formula  symmetry  functional  remark  E_mix (ref. GeO and SnO, both Pca21) [meV/atom]
SnGeO2  Pc, no. 7  SevenNet-0 (machine-learned potential)  doubtful: it includes the strain energy of another functional's geometry  -15.41